DFT results

GaAs/Al0.625Ga0.375As0.375P0.625 on GaAs(001) was studied in HSE06 + SOC, where its conduction-band edge of the second layer above that of the first layer equals 0.0144 eV, its valence-band edge of the first layer above that of the second layer equals 0.545 eV, its calculated band gap Eg of the first layer equals 1.30 eV and its calculated band gap Eg of the second layer equals 1.86 eV.

the AlAs0.5625P0.4375/gallium phosphide heterojunction, (001) orientation, at the in-plane lattice constant of GaP was studied in HSE06 + SOC, where its conduction-band edge of the second layer above that of the first layer equals 0.564 eV, its valence-band edge of the first layer above that of the second layer equals -0.151 eV, its calculated band gap Eg of the first layer equals 1.81 eV and its calculated band gap Eg of the second layer equals 2.22 eV.

Within a dielectric-dependent hybrid + SOC, the K0.5Na0.5TaO3/lanthanum gallate heterojunction, (001) orientation, at the in-plane lattice constant of SrTiO3 (remark: this method failed a lab check: barrier for electrons) is found to have a conduction-band edge of the second layer above that of the first layer of 1.88 eV.

the In0.25Ga0.75As0.1875Sb0.8125/In0.25Ga0.75Sb heterojunction, (001) orientation, at the in-plane lattice constant of GaSb was studied in HSE06 + SOC, where its conduction-band edge of the second layer above that of the first layer equals 0.187 eV, its valence-band edge of the first layer above that of the second layer equals -0.123 eV, its calculated band gap Eg of the first layer equals 0.335 eV and its calculated band gap Eg of the second layer equals 0.400 eV.

GaAs0.5Sb0.5/Al0.3125Ga0.6875As0.75Sb0.25 on InP(001) was studied in HSE06 + SOC, where its conduction-band edge of the second layer above that of the first layer equals 0.0797 eV, its valence-band edge of the first layer above that of the second layer equals 0.228 eV, its calculated band gap Eg of the first layer equals 0.741 eV and its calculated band gap Eg of the second layer equals 1.05 eV.

Within HSE06 + SOC, the aluminum arsenide/GaAs0.875P0.125 heterojunction, (001) orientation, at the in-plane lattice constant of GaAs0.875Sb0.125 is found to have a conduction-band edge of the second layer above that of the first layer of -0.0997 eV, a valence-band edge of the first layer above that of the second layer of -0.576 eV, a calculated band gap Eg of the first layer of 1.93 eV and a calculated band gap Eg of the second layer of 1.25 eV.

Within HSE06 + SOC, the Al0.1875Ga0.8125P/In0.0625Al0.9375P heterojunction, (001) orientation, at the in-plane lattice constant of Al0.3125Ga0.6875P is found to have a conduction-band edge of the second layer above that of the first layer of -0.476 eV, a valence-band edge of the first layer above that of the second layer of 0.396 eV, a calculated band gap Eg of the first layer of 2.24 eV and a calculated band gap Eg of the second layer of 2.16 eV.

Within HSE06 + SOC, the In0.1875Al0.0625Ga0.75As/gallium arsenide heterojunction, (001) orientation, at the in-plane lattice constant of GaAs is found to have a conduction-band edge of the second layer above that of the first layer of 0.137 eV, a valence-band edge of the first layer above that of the second layer of 0.0460 eV, a calculated band gap Eg of the first layer of 1.12 eV and a calculated band gap Eg of the second layer of 1.30 eV.

Within HSE06 + SOC, the In0.875Ga0.125As/In0.8125Al0.0625Ga0.125As0.875P0.125 heterojunction, (001) orientation, at the in-plane lattice constant of GaSb is found to have a conduction-band edge of the second layer above that of the first layer of 0.138 eV, a valence-band edge of the first layer above that of the second layer of 0.0323 eV, a calculated band gap Eg of the first layer of 0.218 eV and a calculated band gap Eg of the second layer of 0.389 eV.

Within HSE06 + SOC, the In0.5Ga0.5P/In0.5Al0.375Ga0.125P heterojunction, (001) orientation, at the in-plane lattice constant of GaAs is found to have a conduction-band edge of the second layer above that of the first layer of 0.0650 eV, a valence-band edge of the first layer above that of the second layer of 0.195 eV, a calculated band gap Eg of the first layer of 1.94 eV and a calculated band gap Eg of the second layer of 2.20 eV.

the β-AlGaO3/β-Al1.5Ga0.5O3 heterojunction, (001) orientation, at the in-plane lattice constant of β-Al1.25Ga0.75O3 was studied in a dielectric-dependent hybrid + SOC, where its conduction-band edge of the second layer above that of the first layer equals 0.392 eV, its calculated band gap Eg of the first layer equals 6.41 eV and its calculated band gap Eg of the second layer equals 6.97 eV.

Within HSE06 + SOC, the MgS0.0625Se0.5625Te0.375/Cd0.9375Mg0.0625S0.1875Se0.8125 heterojunction, (001) orientation, at the in-plane lattice constant of GaSb is found to have a conduction-band edge of the second layer above that of the first layer of -1.29 eV, a valence-band edge of the first layer above that of the second layer of 0.0180 eV, a calculated band gap Eg of the first layer of 2.83 eV and a calculated band gap Eg of the second layer of 1.56 eV.